CsO8P2Sb [P-3, No. 147], vacant O site (VO), 2d position, fractional coordinates 1/3, 2/3, 0.15 by r2SCAN with HSE06 band edges (remark: further charges may be stable) -> (+2/+1) level relative to the valence band maximum 1.89 eV